First-principles data

tetragonal Ag4GeO5 [I4] by HSE06 → calculated lowest direct bandgap 0.70 eV, calculated band gap in the presence of spin-orbit coupling 0.51 eV, calculated minimum vertical band gap in the presence of SOC 0.64 eV
tetragonal MnTl2GeSe4 [I-42m] by r2SCAN+rVV10 → calculated lowest direct bandgap 0.78 eV, calculated band gap in the presence of spin-orbit coupling 0.58 eV
Cu2ZrSeS2 [C2/m] by r2SCAN → calculated lowest direct bandgap 0.53 eV
rhombohedral LiPb2GaCl6 (lithium lead gallium chloride) [R3] by HSE06 → calculated lowest direct bandgap 3.88 eV, calculated band gap in the presence of spin-orbit coupling 2.82 eV, calculated minimum vertical band gap in the presence of SOC 3.06 eV